Computed values

According to r2SCAN+rVV10, rhombohedral Pt2TiS3Se3 in R3 has a mass per unit volume of 6.791 g/cm^3, an average distance from each atom to its closest neighbor of 2.433 Å, an a-axis length of 6.151 Å, a unit-cell edge length c of 17.27 Å and an average distance from the Pt site to its 6 nearest neighbors of 2.459 Å. According to r2SCAN+D3(BJ), Ti2SnSSe5 in P3m1 has a mass per unit volume of 5.155 g/cm^3, an average distance from each atom to its closest neighbor of 2.574 Å, an a-axis length of 3.628 Å, a unit-cell edge length c of 18.12 Å and an average distance from the Ti site to its 6 nearest neighbors of 2.544 Å. According to GGA-PBEsol, monoclinic GaAgY in C2/m has a mass per unit volume of 7.240 g/cm^3, an average distance from each atom to its closest neighbor of 2.724 Å, an a-axis length of 10.37 Å, a b lattice parameter of 4.476 Å, a unit-cell edge length c of 7.086 Å and a β (conventional cell) of 132.0 °. At the GGA-PBEsol level, orthorhombic Hf2Ca2S3O3 in Fmm2 shows a mass per unit volume of 5.556 g/cm^3, an average distance from each atom to its closest neighbor of 2.237 Å, an a-axis length of 8.709 Å, a b lattice parameter of 10.13 Å, a unit-cell edge length c of 7.877 Å and an average distance from the Hf site to its 2 nearest neighbors of 2.013 Å. At the GGA-PBEsol level, orthorhombic VGaS4 in Pnc2 shows a mass per unit volume of 4.006 g/cm^3, an average distance from each atom to its closest neighbor of 2.312 Å, an a-axis length of 6.021 Å, a b lattice parameter of 5.048 Å, a unit-cell edge length c of 6.789 Å and a mean first-shell distance ⟨R⟩ for the S site of 2.363 Å. At the r²SCAN level, Cr3Si-type Nb3Sb (+2% strain applied along the [001] axis) shows a mass per unit volume of 8.950 g/cm^3, an average distance from each atom to its closest neighbor of 2.715 Å, a minimum distance from Sb to its nearest neighbors of 2.940 Å, a longest Sb–X distance (X = first-shell neighbor) of 2.992 Å and a mean transverse normal strain of -0.452 %. In experiments on unstrained Nb3Sb (β-W, Pm-3n), the density is 9.126 g/cm³. According to r²SCAN, orthorhombic zinc indate in Cmcm has a mass per unit volume of 7.249 g/cm^3, an average distance from each atom to its closest neighbor of 2.134 Å, an a-axis length of 3.084 Å, a b lattice parameter of 10.30 Å, a unit-cell edge length c of 10.36 Å and an average distance from the In site to its 6 nearest neighbors of 2.186 Å. At the r2SCAN+rVV10 level, Na2OsCl6 in R-3 (-0.5% biaxial strain in the (0001) plane) shows a mass per unit volume of 3.554 g/cm^3, an average distance from each atom to its closest neighbor of 2.435 Å, a minimum distance from Os to its nearest neighbors of 2.343 Å, a longest Os–X distance (X = first-shell neighbor) of 2.343 Å and a strain along the (0001) plane normal of 0.383 %.